Simulation summary

Q: What does PBEsol on r2SCAN geometries give for Ir_{Ni} in Ni3Si (Pm-3m, no. 221) (chemical potentials bounded by the elemental phases or spontaneous vacancy formation, competing compounds not considered) (remark: not checked against measurements)?
A: The solution energy (Ni-rich, Ir from bulk Ir) is 0.51 eV and the solution energy (Si-rich, Ir from bulk Ir) is -0.20 eV.

Q: What does r2SCAN+rVV10//rev-vdW-DF2 give for the reaction Ni(CH2CHCH)(Cp)* → Ni(Cp)* + CH2CHCH* on Al-terminated NiAl(100) (remark: this method puts whole depositions too far uphill)?
A: The reaction energy (each species adsorbed separately) is -0.88 eV.

Task: estimate the harmonic transition-state theory on RPBE//rev-vdW-DF2 result for the reaction Rh(CH2CHCHCH2)(Cp)* → Rh(CH2CHCCH2)(Cp)* + H* on Rh(211) precovered with 7.9 O per nm² (1.78 nm² cell) (remark: the surface itself rearranges; the layer rearranges into a higher form than its reference, and a lower one may exist; may be too fast, as any rise to the separated fragments isn't counted; the reactant is unbound in this method, so this means little).
Answer: log10 of the forward rate constant in s⁻¹ (200 °C) 7.9, log10 of the forward rate constant in s⁻¹ (300 °C) 9.0 and log10 of the forward rate constant in s⁻¹ (400 °C) 9.7

Q: What does HSE06//r2SCAN+rVV10 give for the removal of one surface atom as SiBr4(g) on rearranged, initially bare β-Si3N4(0001) with 2.0 N/nm² each replaced by 3 Br (1.50 nm² surface cell) (remark: not checked against measurements; a rebuilt layer, which a real surface needn't reach; an upper bound)?
A: The removal energy (at the easiest site found, with any ligands taken from the surface) is 8.61 eV.

Q: What does HSE06 give for Ag_{Al} in InAlP2 (P-4m2, no. 115) (each chemical potential set to the energy per atom of the pure element) (remark: not checked against measurements)?
A: The formation energy with Fermi level in mid gap is 2.89 eV, the most stable charge with Fermi level in mid gap is -2 e, the formation energy with Fermi level at valence band top (charge 0) is 3.69 eV, the formation energy with Fermi level at valence band top (charge -1) is 4.18 eV and the formation energy with Fermi level at valence band top (charge -2) is 5.16 eV.

Task: estimate the r2SCAN result for an unsupported nanowire of diameter 1.15 nm with its axis along [2-1-10], made of Ta2N (P-3m1, no. 164) (24-atom Ta16N8 repeat unit) (remark: magnetic here, unlike the bulk, perhaps spuriously).
Answer: mean change in bond length on relaxing from the ideal cut -1.4 % and largest distance between nuclei across the wire 10.5 Å

Task: estimate the r2SCAN+rVV10 result for the etch step *Al + *NH + HF(g) + NH3(g) → *Al-F + *NH-H + NH3(g) (HF splitting its H-F bond over Al and NH, with NH3 as the proton's relay) on AlN(10-10), with one NH2 on each top Al and one H on each top N (0.93 nm² cell) (remark: other bonds change too; the saddle covers only a later part of the step).
Answer: zero-point correction to the activation barrier (from an intermediate) 0.00 eV and zero-point correction to the transition-state energy (relative to the separated reactants) 0.13 eV

Task: estimate the HSE06 on r2SCAN geometries result for an In atom (bonded to 5 O; to 4 O without the defect; 2.74 Å from the defect) at an O vacancy (charge +2; the missing O was bonded to 3 In; nearest metals In at 2.2 Å, In at 2.4 Å, In at 2.7 Å, Ga at 2.8 Å and Zn at 3.3 Å) in non-crystalline In–Ga–Zn oxide with [In]:[Ga]:[Zn] = 2:3:1 (remark: such values missed their lab check, which had only other elements; a learned potential made the glass).
Answer: quadrupole coupling C_Q of ¹¹⁵In -278 MHz

Q: What does LC-ωPBE-D3(BJ)/SMD//B3LYP-D4 with no outer waters and a literature proton hydration energy give for [Zr(C6H6O7)(H2O)5]²⁺(aq) ⇌ [Zr(C6H5O7)(H2O)5]⁺(aq) + H⁺(aq) (ligand, in any protonation state: citrate) (remark: the same calculation in ωB97M-V/SMD missed its lab check; the method's mean absolute error on like measurements is 4.1 log units)?
A: The pKa at 25 °C is -1.8.

Task: estimate the LDA result for polar orthorhombic (Pca21) Hf0.5Zr0.5O2 with Tm on 6.25% of the cation sites and compensating vacancies on 1.56% of the O sites (stress-free, one quasi-random Hf15Zr15Tm2O63 cell, uniform polarization reversal with the polar and spacer layers swapping roles) (remark: the same calculation in r2SCAN+rVV10 missed its lab check; real films switch at far lower fields).
Answer: intrinsic coercive field from the path's steepest slope (forward) 9.4 MV/cm and intrinsic coercive field from the path's steepest slope (backward) 8.6 MV/cm

Q: What does transition-state theory on r2SCAN+rVV10 give for a lone W adatom on the Ga-alloyed Cu(100) surface, with Ga in 25% of top-layer sites (remark: not checked against measurements; the adatom is metastable, as it's lower once it enters or rearranges the surface; functionals disagree on its spin; the added element's arrangement is assumed)?
A: The rate per path of hopping in the easiest direction (25 °C) is 4.6 s⁻¹, the rate per path of hopping in the easiest direction (100 °C) is 1000 s⁻¹, the rate per path of hopping in the easiest direction (250 °C) is 490000 s⁻¹ and the rate per path of hopping in the easiest direction (400 °C) is 1.5e+07 s⁻¹.

Task: estimate the HSE06 result for Sb_{Sn}-Zn_{Sn} in rutile SnO2 (P42/mnm, no. 136) (charge +1, spin 1, about C1 symmetry, nucleus: Sb with 6 O at 1.94 to 2.03 Å, part of the defect, 4.97 Å from the atom with the most spin) (remark: the isotropic part lacks core polarization).
Answer: principal ¹²¹Sb hyperfine value (smallest in size) -2.78 MHz, principal ¹²¹Sb hyperfine value (middle in size) -3.26 MHz and principal ¹²¹Sb hyperfine value (largest in size) -3.44 MHz